Simulation summary

| Crystal | Case | Functional | Remark | d_Cu-H [Å] | Minimum Cu–Cu bond length [Å] | Maximum bond distance r_max(Cu–Cu) [Å] | r(Cu_surf–N_ads) [Å] |
|---|---|---|---|---|---|---|---|
| clean Cu(111) | surface Cu atom (bonded to H and 9 Cu, and to N of the adsorbate; 0.2 Å above the adsorbate-free surface's top heavy atom) beside the adsorbed product of the step N2H4 → NHNH2* + H* (N2H4 dissociates at a bond to H), adsorbed at a surface density of 1.14 × 10¹⁴ per cm² | r²SCAN+rVV10 | the product may have lower forms | 1.80 | 2.49 | 2.71 | 2.01 |